First-principles data

crystal & symmetry & functional & remark & highest phonon wavenumber at q = 0 (without LO–TO splitting) [cm^-1] \\
\hline
HfMnPtRh & F$\bar{4}$3m, no. 216 & DFT (PBEsol) & without LO-TO splitting & 193 \\